First-principles data

compound, symmetry, case, theory, result, experimental value
Sc3SnB, Pm-3m, -, PBEsol, density 4.50 g cm⁻³; E_compound − E_competing phases 26 meV atom⁻¹; DOS at the Fermi level 0.29 per eV per atom, -
hexagonal Ni2BiSb, No. 187, non-spin-polarized, r2SCAN+rVV10, density 10.37 g cm⁻³; atomisation energy per atom 3.92 eV/atom; DOS at the Fermi level 0.508 per eV per atom, -
monoclinic Lu12FeTa3O28, No. 5, -, r²SCAN, density 9.51 g cm⁻³; E_compound − E_competing phases 8 meV atom⁻¹; atomisation energy per atom 7.15 eV/atom, -
orthorhombic Sc2InSe4, No. 63, -, r2SCAN+rVV10, density 5.27 g cm⁻³; E_compound − E_competing phases 95 meV atom⁻¹; atomisation energy per atom 4.63 eV/atom; DOS at the Fermi level 0.29 per eV per atom, -
MnSbS3, C2/m, -, r2SCAN+rVV10, density 4.16 g cm⁻³; E_compound − E_competing phases 204 meV atom⁻¹; atomisation energy per atom 3.51 eV/atom, -
monoclinic Mg2HgZn2Se5, No. 5, -, r2SCAN+rVV10, density 5.14 g cm⁻³; E_compound − E_competing phases 26 meV atom⁻¹; atomisation energy per atom 3.07 eV/atom, -
LaRhIn5, P4/mmm, -, r²SCAN, density 8.01 g cm⁻³; E_compound − E_competing phases -15 meV atom⁻¹; atomisation energy per atom 3.63 eV/atom; DOS at the Fermi level 0.33 per eV per atom, -
rhombohedral BiSb3Te6, No. 160, -, r2SCAN+D4, density 6.60 g cm⁻³; E_compound − E_competing phases -2 meV atom⁻¹, -
TlIn3S5, C2/m, -, r2SCAN+rVV10, density 5.52 g cm⁻³; E_compound − E_competing phases -7 meV atom⁻¹; atomisation energy per atom 3.59 eV/atom, -
hexagonal CrRu3, No. 194, -, r²SCAN, density 11.00 g cm⁻³; E_compound − E_competing phases 41 meV atom⁻¹; atomisation energy per atom 5.55 eV/atom; DOS at the Fermi level 0.76 per eV per atom, -
orthorhombic Ga2AlN3, No. 44, -, r2SCAN+rVV10, density 5.24 g cm⁻³; E_compound − E_competing phases 12 meV atom⁻¹; atomisation energy per atom 5.04 eV/atom, -
monoclinic Zn3V2TeO10, No. 14, -, r²SCAN, density 4.48 g cm⁻³; E_compound − E_competing phases -7 meV atom⁻¹; atomisation energy per atom 4.74 eV/atom, Zn3V2TeO10 (phase not stated): density = 4.447 g/cm³ (calculated from X-ray cell)
hexagonal PbW17Se36, No. 187, -, r2SCAN+rVV10, density 9.00 g cm⁻³; E_compound − E_competing phases 85 meV atom⁻¹; atomisation energy per atom 5.02 eV/atom, -
cubic ZnBe3Te4, No. 215, -, r2SCAN+rVV10, density 5.26 g cm⁻³; E_compound − E_competing phases 17 meV atom⁻¹; atomisation energy per atom 3.38 eV/atom, -
tetragonal Cu15AgGa4, No. 123, -, r²SCAN, density 9.05 g cm⁻³; E_compound − E_competing phases 31 meV atom⁻¹; atomisation energy per atom 3.68 eV/atom; DOS at the Fermi level 0.31 per eV per atom, -
HfRuGe, P-62m, -, r²SCAN, density 12.04 g cm⁻³; atomisation energy per atom 6.31 eV/atom; DOS at the Fermi level 0.358 per eV per atom, -
orthorhombic Fe3Pd13, No. 38, -, r²SCAN, density 11.04 g cm⁻³; E_compound − E_competing phases 17 meV atom⁻¹; atomisation energy per atom 4.33 eV/atom; DOS at the Fermi level 0.60 per eV per atom, -
Pr2H4Te, R-3m, -, r²SCAN, density 6.12 g cm⁻³; E_compound − E_competing phases 5 meV atom⁻¹, -
hexagonal Zn2Mo3O8, No. 186, -, r2SCAN+U+rVV10, density 6.40 g cm⁻³; E_compound − E_competing phases 87 meV atom⁻¹, -
triclinic RhSn8Ge15O48, No. 1, -, r²SCAN, density 5.09 g cm⁻³; E_compound − E_competing phases 118 meV atom⁻¹; atomisation energy per atom 4.82 eV/atom, -
tetragonal Ba2Ga7Sn, No. 99, -, r2SCAN+rVV10, density 6.29 g cm⁻³; E_compound − E_competing phases 11 meV atom⁻¹; atomisation energy per atom 3.42 eV/atom; DOS at the Fermi level 0.26 per eV per atom, -
tetragonal Ba2InO3Br, No. 129, -, r²SCAN, density 6.06 g cm⁻³; E_compound − E_competing phases -23 meV atom⁻¹; atomisation energy per atom 4.82 eV/atom, -
cubic La8Cu7VO24, No. 221, -, r2SCAN+U, density 7.18 g cm⁻³; E_compound − E_competing phases 70 meV atom⁻¹; DOS at the Fermi level 0.09 per eV per atom, -
monoclinic Sc4N, No. 15, -, r²SCAN, density 3.25 g cm⁻³; E_compound − E_competing phases 99 meV atom⁻¹; atomisation energy per atom 4.96 eV/atom; DOS at the Fermi level 0.84 per eV per atom, -
triclinic Ag3Mn(IO3)6, No. 2, -, r²SCAN, density 5.70 g cm⁻³; E_compound − E_competing phases 10 meV atom⁻¹; atomisation energy per atom 2.97 eV/atom, -
CaSc2Se4, Fd-3m, -, r2SCAN+rVV10, density 3.90 g cm⁻³; E_compound − E_competing phases 105 meV atom⁻¹; atomisation energy per atom 5.04 eV/atom, -
monoclinic LaBi3S6, No. 11, -, r²SCAN, density 5.99 g cm⁻³; E_compound − E_competing phases -5 meV atom⁻¹; atomisation energy per atom 3.79 eV/atom, -
tetragonal Sr3SiO5, No. 140, -, r²SCAN, density 4.83 g cm⁻³; E_compound − E_competing phases 11 meV atom⁻¹; atomisation energy per atom 5.91 eV/atom, -
cubic PtAlGe, No. 216, -, r²SCAN, density 9.40 g cm⁻³; E_compound − E_competing phases 55 meV atom⁻¹; atomisation energy per atom 5.07 eV/atom; DOS at the Fermi level 0.34 per eV per atom, -
Sc2Zr5O13, R3, -, r²SCAN, density 5.48 g cm⁻³; E_compound − E_competing phases 42 meV atom⁻¹; atomisation energy per atom 7.40 eV/atom, Sc2Zr5O13 (R-3): density = 5420 kg/m³
rhombohedral Ni2InSbO6, No. 146, -, r²SCAN, density 6.77 g cm⁻³; E_compound − E_competing phases 5 meV atom⁻¹; atomisation energy per atom 4.63 eV/atom, -
orthorhombic Ti5V, No. 38, non-spin-polarized, r²SCAN, density 4.85 g cm⁻³; atomisation energy per atom 4.60 eV/atom; DOS at the Fermi level 1.152 per eV per atom, -